With PBE0-D3(BJ)//ωB97X-D3(BJ), we obtain for the gas-phase ion-pair formation e⁻ + thd → (CH3)3CCCHC(O)C(CH3)3⁺ + O⁻ + e⁻ (parent molecule: the neutral radical of the 2,2,6,6-tetramethyl-3,5-heptanedionato ligand) (remark: not checked against measurements) a thermodynamic threshold (T = 0 K) of 10.85 eV.

With ωB97M-V//ωB97X-D3(BJ), we obtain for gas-phase negative ion formation via e⁻ + SiH3(OCH2CF3) → SiH2(OCH2CF3)⁻ + H (remark: not checked against measurements) a thermodynamic threshold (T = 0 K) of 2.09 eV.

Calculations on the gas-phase dissociative ionization e⁻ + B(OEt) → B⁺ + OEt + 2 e⁻ with ωB97M-V//ωB97X-D3(BJ) (remark: not checked against measurements; a structure keeps a stray imaginary mode) yield a thermodynamic threshold (T = 0 K) of 14.53 eV.

With r2SCAN-D4//ωB97X-D3(BJ), we obtain for the gas-phase dissociative electron attachment e⁻ + TiCpBr → TiCp + Br⁻ (remark: not checked against measurements; a ground state's spin is unsure) a thermodynamic threshold (T = 0 K) of 1.59 eV.